DFT results

Q: What does LAK on r2SCAN geometries give for an O atom (bonded to 1 In and 2 Ga; 3.28 Å from the defect) at an O vacancy holding one H (charge +1; as H on metal; the missing O was bonded to 1 In, 1 Ga and 1 Zn; nearest metals In at 2.1 Å, Zn at 2.4 Å, Ga at 3.3 Å, In at 3.5 Å and Zn at 3.7 Å) in amorphous InGaZnO4 with a low mass density of 5.24 g cm⁻³ (remark: such values missed their lab check; a learned potential made the glass; includes a lasting rearrangement of the glass)?
A: The quadrupole coupling C_Q of ¹⁷O is 5.51 MHz.